DFT results

formula; space group; case; theory; remark; result
amorphous SiO2 with 4.1 OH per nm²; -; "band of the bend of CH bonded to two C and Hf (the 4th highest in wavenumber of 5 such; 2 modes per cell) at the reacting site before the step O-H* + O-Hf(C5H5)(NMe2)2* → (O)2Hf(C5H5)(NMe2)* + HNMe2 (earlier: HfCp(NMe2)3 binds at O-H and loses NMe2 as HNMe2), 1.5 nm² cell"; r2SCAN+rVV10; "not checked against measurements; one small patch, and a learned potential made the glass"; infrared band strength per cell for out-of-plane polarisation 0.2 km/mol
hexagonal GaN; -; scandium-magnesium pair (ScGa–MgGa), charge -1, Cs symmetry, local vibrational mode: the highest of 3, in a phonon gap; r2SCAN; -; "mode kinetic energy fraction on the defect Mg 0.40; kinetic energy distribution (KED) fraction for one scandium atom in the vicinity of the defect 0.14; fraction of the mode's kinetic energy on a nearby Ga atom (largest contribution among 3 such atoms) 0.09; fractional contribution of a nearby gallium atom to the kinetic energy of the mode (2nd highest of 3 such contributions) 0.09; normalized kinetic energy distribution (KED) weight in the mode for a neighboring N atom 2.03 Å away from the defect's Mg 0.03; normalised kinetic energy distribution (KED) weight of the Ga atom contributing 3rd most to the mode out of 3 nearby 0.03"
cubic Cu; Fm3̄m; Ir solute substituting for Cu at the 60° dislocation with Burgers vector 1/2⟨110⟩, b = 1/2⟨110⟩, line direction ⟨110⟩, slip plane (111), defect spacing of 7.6 Å along the line; PBEsol; the same calculation in r2SCAN missed its lab check; Eb to the dislocation, positive if attractive 0.08 eV
baddeleyite-type HfO₂; -; substitutional iron impurity at the hafnium site (FeHf), charge +2, spin 3, about C1 symmetry, nucleus: O with 1 Fe at 2.21 Å and 2 Hf at 2.22 to 2.26 Å, 2.21 Å from the atom with the most spin; r2SCAN on HSE06 geometries; a lower, rearranged state exists; "electric quadrupole interaction constant eQV_zz/h of O-17 -12.3 MHz; ∫(ρ↑ − ρ↓) dV over the atom's Voronoi cell 0.893 electrons"
Cu3Au-type Pt₃Zn; -; -; RPBE//rev-vdW-DF2; not checked against measurements; formation enthalpy at 298 K including harmonic vibrational contributions -0.318 eV/atom
cubic Al; Fm3̄m; type A step (close-packed edge, {100}-type riser) between (111) terraces, non-reconstructed (223) vicinal slab, 1 ML step height, 11.5 Å terrace width; PBEsol; "the same calculation in r2SCAN+rVV10 missed its lab check; not converged with the slab's thickness or the k-mesh"; "step energy per repeat unit along the edge 257 meV; step energy per unit length 90.5 meV/Å"
gas-phase dissociation MoCl4(OtBu) → MoCl4 + OtBu; -; -; r2SCAN-D4//ωB97X-D3(BJ); not checked against measurements; bond cleavage energy at 0 K 2.51 eV
Ru at the Σ5 (210)[001] symmetric tilt grain boundary in fcc Ir; -; substituting on the most open Ir site, one solute atom per 0.83 nm²; r2SCAN; this method missed its lab check; energy change on moving the solute from a substitutional site in bulk Ir to the segregation site 0.21 eV
a-TiO₂ with an OH site density of 4.1 sites/nm²; -; "TiCl4 adsorbed on a full inhibitor layer of acetic acid (bound by AcOH + OH* → C2H3O2* + H2O; 4.1 per nm²), less one molecule per cell,, 1.46 nm² of surface per supercell"; rev-vdW-DF2//r2SCAN+rVV10; "not checked against measurements; one patch of a glass that a learned potential made"; molecular ΔE_ads (negative for binding) -0.66 eV
two-atom system of uncharged H and Zr in free space; -; Φ = V/VC, with VC the bare-nucleus Coulomb repulsion, lowest electronic state found; scalar-relativistic r2SCAN; not checked against measurements; "interatomic screening function at 0.05 Å separation 0.665; interatomic screening function at 0.07 Å separation 0.583; interatomic screening function at 0.1 Å separation 0.489; interatomic screening function at 0.125 Å separation 0.425; interatomic screening function at 0.15 Å separation 0.371; interatomic screening function at 0.2 Å separation 0.286"
gas-phase dissociative ionization e⁻ + AlH(SMe) → AlH + SMe⁺ + 2 e⁻; -; -; CCSD(T)//ωB97X-D3(BJ); not checked against measurements; thermodynamic threshold (T = 0 K) 11.58 eV
Ru(EtCp)2 adsorbed on Ru/Si-terminated CsCl-type RuSi(110); -; -; detailed balance with unit sticking on rev-vdW-DF2; this method missed its lab check on binding energies; "desorption rate constant at 200 °C, log10(k/s⁻¹) 8.4; desorption rate constant at 300 °C, log10(k/s⁻¹) 10.0; desorption rate constant at 400 °C, log10(k/s⁻¹) 11.0"